Calculated properties

1L-NbOI₂ (NbOI₂-type), at -4% biaxial strain, in a form with no polar shift, on the polar form's lattice by PBEsol (remark: not checked against measurements; it has no polar well) => energy relative to the polar phase 0.0 meV per 8-atom cell
polar orthorhombic (Pca21) ZrO2 with Gd on 6.25% of the cation sites and compensating vacancies on 1.56% of the O sites, (001) film at +3% biaxial strain, one quasi-random Zr30Gd2O63 cell by HSE06 on r2SCAN+rVV10 geometries (remark: not checked against measurements; 4f levels left out) => calculated E_gap (counting any defect levels) 4.96 eV
amorphous HfO2 between TiN(001) electrodes, N atom (bonded to 5 Ti at 2.12 to 2.23 Å and 1 Hf at 2.16 Å; 2.9 Å from the defect's centre; in the electrode's outer plane) at an N vacancy (in the electrode's outer plane) in a stack by PBEsol ΔSCF on r2SCAN geometries (remark: atoms' shifts narrowly missed their lab check; one small model of the interface; the stack has a lower, rebuilt form) => XPS binding-energy shift of N 1s from the same atom's defect-free value 0.20 eV, initial-state part of the defect-induced N 1s BE shift (same atom, with vs. without the defect) 0.16 eV, final-state component of the N 1s CLS vs. the same atom in the defect-free cell 0.04 eV
low-density a-InGaZnO₄ (ρ = 4.75 g/cm³), Ga atom (bonded to 4 O; 3.38 Å from the defect) at an O vacancy holding one H (charge +1; as H on metal; the missing O was bonded to 1 In, 1 Ga and 1 Zn; nearest metals In at 2.0 Å, Zn at 2.0 Å, Ga at 3.4 Å, In at 3.6 Å and Zn at 4.1 Å) by HSE06 on r2SCAN geometries (remark: such values missed their lab check; a learned potential made the glass) => gallium-71 quadrupolar coupling C_Q -27.2 MHz
β-gallium oxide, oxygen-site fluorine (F_O), on the 4i site with 3 Ga neighbours at a mean 1.91 Å, in the growth that favours it most, with chemical potentials relative to the elements of -3.82 eV for F and -3.37 eV for O by r2SCAN with HSE06 band edges (remark: not checked against measurements) => ΔE_f(q = +1) with the Fermi energy at the VBM -3.06 eV, defect formation enthalpy with the Fermi energy at midgap -0.96 eV
the reaction Si3H8* + Cl* → SiH3SiH2SiH2* + HCl* on Si-terminated CoSi2(111) by harmonic transition-state theory on rev-vdW-DF2 (remark: this method missed its lab check on barriers; a pose with a barely broken bond is lower; a lower path, on which other bonds change too, may exist; DFT didn't follow the whole path) => log10 of the reverse rate coefficient in s⁻¹ per surface site at 300 °C, for unit coverages of the reacting species 4.7
pseudomorphic vanadium on a bare WC (0001) surface terminated by tungsten, 1 monolayer by r2SCAN+rVV10 => vacuum level relative to the Fermi level 3.55 eV, minimum first-layer–substrate W distance 2.73 Å, q_Bader per atom (first layer) 0.26 e, absolute Hirshfeld spin moment per atom of the top layer 2.74 μB, d-band center (ε_d) of the topmost layer relative to E_F 0.92 eV
gallium nitride (GaN), gallium-site manganese (Mn_Ga), charge +2, spin 1, about C3v symmetry, nucleus: Ga with 4 N at 1.94 to 1.96 Å, 5.53 Å from the atom with the most spin, mean of 3 alike by HSE06 => e²qQ/h for ⁶⁹Ga 5.84 MHz, asymmetry parameter η 0.63, local spin population from Voronoi analysis 0.000 electrons